At the transition-state theory on r2SCAN+rVV10 level, the reaction HfCp(NMe2)3 → Hf(C5H5)(NMe2)2* + NMe2* (HfCp(NMe2)3 = (cyclopentadienyl)tris(dimethylamido)hafnium) at a full inhibitor layer of butylphosphonic acid (bound by BuPO3H2 → PC4H10O3* + ½ H2; 5.7 per nm²), less one molecule per cell, on clean Ru(0001) (1.57 nm² cell, gas at 10 Pa) (remark: not checked against measurements; a surface atom is drawn up, over an unknown barrier; from a constrained structure, not a true saddle; its electronic state is in doubt; the reference layer relaxed to a lower form; with estimated vibrations) shows a base-10 logarithm of the Arrhenius A factor for reaction from the adsorbed precursor state in s⁻¹ at 250 °C of 8.4 and a log10(k/s⁻¹) from the adsorbed state at 250 °C of -63.5. According to transition-state theory on r2SCAN+rVV10, the reaction [S]* + HfCpCl3 → Cl* + [S]Hf(C5H5)Cl2* (HfCpCl3 = trichloro(cyclopentadienyl)hafnium) at a full inhibitor layer of butanethiol (bound by BuSH → C4H9* + S* + ½ H2; 2.7 per nm²) on clean W(110) (1.48 nm² cell, gas at 10 Pa) (remark: not checked against measurements; an unconfirmed saddle; the top may be a constrained point on the way into the layer; with estimated vibrations) has a base-10 logarithm of the Arrhenius A factor for reaction from the adsorbed precursor state in s⁻¹ at 250 °C of 12.2 and a log10(k/s⁻¹) from the adsorbed state at 250 °C of 3.3. According to transition-state theory on r2SCAN+rVV10, the reaction O-[C4H12NSi]* + Hf(NMe2)4 → O-Hf(NMe2)3* + [C4H12NSi]NMe2 (Hf(NMe2)4 = tetrakis(dimethylamido)hafnium) at a full inhibitor layer of bis(dimethylamino)dimethylsilane (bound by SiMe2(NMe2)2 + H* → SiC4H12N* + C2H7N; 2.0 per nm²), less one molecule per cell, on β-Si3N4(0001) surface terminated with 6.0 OH nm⁻² and 6.0 NH nm⁻² (1.50 nm² cell, gas at 10 Pa) (remark: not checked against measurements; a structure isn't fully relaxed; an upper limit; from a constrained structure, not a true saddle; the slab has a lower form; the true top may be higher; with estimated vibrations) has a base-10 logarithm of the Arrhenius A factor for reaction from the adsorbed precursor state in s⁻¹ at 250 °C of 11.1 and a log10(k/s⁻¹) from the adsorbed state at 250 °C of -6.9. At the transition-state theory on r2SCAN+rVV10 level, the reaction Ti(NMe2)4 → Ti(NMe2)3* + NMe2* (with further changes of bonds; Ti(NMe2)4 = tetrakis(dimethylamido)titanium) on Cu2O(100) with 5.6 bridging OH per nm² (a model of copper's native oxide) (1.43 nm² cell, gas at 10 Pa) (remark: this method missed its lab check on sticking probabilities; with estimated vibrations) shows a base-10 logarithm of the Arrhenius A factor for reaction from the adsorbed precursor state in s⁻¹ at 250 °C of 10.6 and a log10(k/s⁻¹) from the adsorbed state at 250 °C of 5.2. At the transition-state theory on r2SCAN+rVV10 level, the reaction Hf(NMe2)4 → HfC8H24N4(H)* (in which the surface's O-H bond parts, with what it took from the surface in brackets; Hf(NMe2)4 = tetrakis(dimethylamido)hafnium) at a full inhibitor layer of hexamethyldisilazane (bound by SiMe3(NHSiMe3) + H* → SiC3H9* + SiC3H11N; 2.5 per nm²), less one molecule per cell, on amorphous HfO2 film surface with an areal OH density of 6.7/nm² (1.19 nm² cell, gas at 10 Pa) (remark: not checked against measurements; one patch of a glass that a learned potential made; with estimated vibrations) shows a base-10 logarithm of the Arrhenius A factor for reaction from the adsorbed precursor state in s⁻¹ at 250 °C of 9.9 and a log10(k/s⁻¹) from the adsorbed state at 250 °C of 8.5. At the transition-state theory on r2SCAN+rVV10 level, the reaction O-[C5H15N2Si]* + MoO2Cl2 → O-MoOCl2(O[C5H15N2Si])* at a full inhibitor layer of tris(dimethylamino)(methyl)silane (bound by SiMe(NMe2)3 + H* → SiC5H15N2* + C2H7N; 1.4 per nm²), less one molecule per cell, on amorphous SiO2 with 4.1 OH per nm² (1.45 nm² cell, gas at 10 Pa) (remark: not checked against measurements; one patch of a glass that a learned potential made; the slab has a lower form; with estimated vibrations) shows a base-10 logarithm of the Arrhenius A factor for reaction from the adsorbed precursor state in s⁻¹ at 400 °C of 13.2 and a log10(k/s⁻¹) from the adsorbed state at 400 °C of -3.3. At the transition-state theory on r2SCAN+rVV10 level, the reaction [C5H8O2]H* + RuO4 → [C5H8O2]ORuO2(OH)* at a full inhibitor layer of pivalic acid (bound by tBuCOOH → C5H9O2* + ½ H2; 3.9 per nm²) on bare TiN(100) (1.78 nm² cell, gas at 10 Pa) (remark: not checked against measurements; an unconfirmed saddle; each molecule is taken to wait as the bound ion; its electronic state is in doubt; the adsorbed precursor is ionized, so this holds only at about one per cell; the reference layer relaxed to a lower form; with estimated vibrations) shows a base-10 logarithm of the Arrhenius A factor for reaction from the adsorbed precursor state in s⁻¹ at 250 °C of 11.7 and a log10(k/s⁻¹) from the adsorbed state at 250 °C of -3.1. According to transition-state theory on r2SCAN+rVV10, the reaction O-H* + MoCl5 → O-MoCl4* + HCl at a full inhibitor layer of hexanethiol (bound by HexSH + OH* → C6H13S* + H2O; 4.5 per nm²), less one molecule per cell, on amorphous Al2O3 film surface with an areal OH density of 7.2/nm² (1.11 nm² cell, gas at 10 Pa) (remark: not checked against measurements; one patch of a glass that a learned potential made; the slab has a lower form; with estimated vibrations) has a base-10 logarithm of the Arrhenius A factor for reaction from the adsorbed precursor state in s⁻¹ at 400 °C of 10.3 and a log10(k/s⁻¹) from the adsorbed state at 400 °C of -1.4.